Calculated properties

1. LiCaBi (space group Pnma): optB86b-vdW energy of formation -0.87 eV/atom
2. O1-TiLiS₂: r²SCAN+rVV10 density 3.11 g/cm³, energy above competing phases -37 meV/atom, cohesive energy 4.82 eV/atom, states at Fermi level 0.33 per eV per atom
3. TbHoFe₄ intermetallic (space group F4̄3m, #216): DFT (r2SCAN) (remark: 4f moments left out) net moment 1.28 μB/atom
4. HgZnSe2 (space group R3m): r²SCAN+rVV10 bulk modulus 59 GPa
5. Hf5Al2C3 (space group R-3m): DFT (r2SCAN) volume 15.8 Å³/atom
6. thallium copper manganese sulfide (TlCuMnS₂) (space group I4̄m2, #119): hybrid DFT (HSE06) theoretical least direct gap 2.14 eV
7. ZnAg₂SiTe₄ (space group I4̄, #82): strained cells' levels (r²SCAN, without spin-orbit coupling) electrons' deformation potential 5.1 eV
8. InAsO₃ (space group R3m, #160): PBE0 theoretical band gap 4.98 eV
9. BaSr2Au2 (space group R-3), (2-1-16) surface: DFT (r2SCAN) surface energy 0.48 J/m2
10. barium copper oxide (BaCu₂O₂) (space group I4₁/amd, #141): hybrid DFT (HSE06) net moment 0.00 μB/atom
11. Mn₂La₂O₃Se₂ (102) (space group I4/mmm, #139): DFT (r2SCAN) surface energy 0.87 J/m2
12. ilmenite SnCdO₃: HSE06+D3 theoretical least direct gap 3.04 eV, density 7.31 g/cm³, energy above competing phases 2 meV/atom; vs expt.: band gap = 3.07 eV (ilmenite); SnCdO3 (perovskite type, Pnma): density = 7.615 g/cm³ (X-ray cell volume)
13. manganese iron germanide (Mn₂FeGe) (space group F4̄3m, #216): DFT (r2SCAN) largest atomic moment 3.26 μB, magnetisation 0.00 T, size of the spin polarisation at Fermi level 0.00 %, lead of parallel spins over the best other order -149 meV per magnetic atom
14. neodymium iron germanide (NdFeGe₂) (space group P2₁/m, #11): DFT (r2SCAN) (remark: 4f moments left out) net moment 0.00 μB/atom
15. CuInGeSe4 (space group I-4): r²SCAN, of the electrons alone, at long wavelengths birefringence 0.051, refractive index 2.912
16. YVNi₂Sn₂ intermetallic (space group R3m, #160): strained cells' stresses (r²SCAN) longitudinal modulus, as AMSET was given it 185 GPa
17. Sr3Al2N4 (space group Pnna): hybrid DFT (HSE06) volume 15.6 Å³/atom
18. gold silicide (AuSi) (space group Cmcm, #63): DFT (r2SCAN) bulk modulus 94 GPa
19. CeMn₄Al₈ intermetallic (space group I4/mmm, #139): DFT (r2SCAN) volume 15.8 Å³/atom
20. Cd2Ru2O7 (space group Fd-3m), (311) surface: DFT (r2SCAN) (remark: may be polar) surface energy 1.49 J/m2
21. Sb₁₀Se₃ (0001) (space group R3̄m, #166): r²SCAN+D4 work function 4.23 eV
22. perovskite ScYO₃: Boltzmann equation in the hybrid HSE06 share of the lattice thermal conductivity that is tunnelling between modes at 300 K by the Boltzmann equation in HSE06 18.55 %, ratio of the lattice thermal conductivity in HSE06 at 300 K in the best direction to that in the worst 1.17, lattice thermal conductivity in HSE06 at 300 K in the worst direction 3.04 W/(m K), mean width of the phonons, as a share of their frequency, in HSE06 at 300 K 3.8 %, mean lattice thermal conductivity at 300 K by the Boltzmann equation in HSE06 3.26 W/(m K); vs expt.: ScYO3 (cubic sesquioxide, Ia-3): thermal conductivity = 4.1 W/(m K) (single crystal, undoped)
23. titanium molybdenum nitride (Ti₅MoN₆) (space group C2/m, #12), (131) facet: DFT (r2SCAN) surface energy 1.39 J/m2
24. BiSb₂S₃ (space group P3̄m1, #164), wavelength: 1550, thickness: 10: DFT (r2SCAN) reflectance at 1550 nm 44 %, plasmonic quality −ε1/ε2 at 1550 nm 0.00, lightness L* 75, redness a* -1, yellowness b* -6, chroma C* 6
25. titanium vanadium carbide (TiV₂C₂) (space group R3̄m, #166), (011̄8) facet: DFT (r2SCAN) work function 3.94 eV
26. strontium aluminum oxide (SrAl₂O₄) (space group P2₁/c, #14): DFT (r2SCAN) net moment 0.00 μB/atom
27. Al₂CS (space group I4̄2d, #122): an NMR calculation (GIPAW in r²SCAN-L) span of ¹³C's shielding 14.2 ppm
28. MnF3 (space group C2/c): Boltzmann equation in r²SCAN+U share of the lattice thermal conductivity that is tunnelling between modes at 300 K by the Boltzmann equation in r2SCAN+U 8.88 %, mean width of the phonons, as a share of their frequency, in r2SCAN+U at 300 K 3.1 %
29. Be2GeSiN4 (space group I-4): DFT (r2SCAN) energy of formation -1.06 eV/atom
30. La2Rh2Ge (space group C2/c): DFT (r2SCAN) phonon-limited resistivity at 300 K along the best direction 153.31 μΩ cm
31. SrSnO3 (space group R-3): DFT (r2SCAN) shear modulus 50 GPa, Young's modulus 132 GPa
32. calcium platinum phosphide (CaPt₆P₂) (space group Pa3̄, #205): DFT (r2SCAN) ratio of the second-greatest to the greatest of the three principal plasma energies 1, share of sunlight that a flat surface absorbs 45 %, transmittance of daylight through a film 10 nm thick 27 %, plasmonic quality −ε1/ε2 at 532 nm 0.00, reflectance at 532 nm 48 %, contrast of the reflectance between polarisations at 532 nm 0 points